Simulation summary

formula	method	remark	E(substitutional C) − E(most stable C state there) [eV]	ΔE(C_i) relative to the most stable C state there [eV]
C migration in bulk Ru	r2SCAN+rVV10	the same calculation in r2SCAN missed its lab check	2.03	0.00